When KAgIn2S4 (potassium silver indium sulfide) (space group Pma2, No. 28) is calculated with r2SCAN+rVV10, the net magnetization is 0.00 μB per atom.